wurtzite AlN [P63mc], C on N's site next to Li on Al's site, charge 0, spin 1/2, about Cs symmetry, nucleus: Li with 3 N at 1.89 to 2.00 Å, part of the defect, 3.36 Å from the atom with the most spin by HSE (remark: this charge is never the stable one) => smallest-magnitude principal value of the ⁷Li hyperfine tensor -0.40 MHz, intermediate-magnitude principal component of the ⁷Li HFC tensor -0.62 MHz, A(⁷Li) principal value (largest in magnitude) 1.19 MHz
wurtzite GaN, (Liᵢ–Li_Ga) defect complex, charge 0, spin 1/2, about Cs symmetry, nucleus: Li with 3 N at 1.96 to 2.05 Å, 1 Li at 2.03 Å and 4 Ga at 2.43 to 2.62 Å, part of the defect, 1.96 Å from the atom with the most spin by HSE => smallest-magnitude principal value of the ⁷Li hyperfine tensor 6.40 MHz, intermediate-magnitude principal component of the ⁷Li HFC tensor 6.56 MHz, A(⁷Li) principal value (largest in magnitude) 19.0 MHz